Calculated properties

Within DD-PBE0 on HSE06 geometries, Ta_i in corundum (Al2O3) (charge -1, spin 1, about C1 symmetry, nucleus: Al with 4 O at 1.81 to 1.91 Å, 2.34 Å from the atom with the most spin) (remark: this charge is never the stable one; the ground state is unsure; the isotropic part lacks core polarization) is found to have an isotropic hyperfine parameter a for ²⁷Al of -31.9 MHz and a b(²⁷Al) = (A_∥ − A_iso)/2 of -1.25 MHz.

The Hf_Al-C_N associate in Al1 N1 (charge +1, spin 1/2, about C3v symmetry, nucleus: Al with 3 N at 1.87 to 1.89 Å and 1 C at 1.97 Å, 1.97 Å from the atom with the most spin, mean of 3 alike) was studied in r²SCAN on HSE06 geometries (remark: the isotropic part lacks core polarization), where its isotropic hyperfine parameter a for ²⁷Al equals -24.7 MHz and its b(²⁷Al) = (A_∥ − A_iso)/2 equals 1.43 MHz.